DFT results

Task: estimate the MACE-MPA-0 (machine-learned potential) result for Al5PdY3 in P-62m (remark: without LO-TO splitting).
Answer: maximum zone-center phonon frequency (no LO-TO splitting) 273 1/cm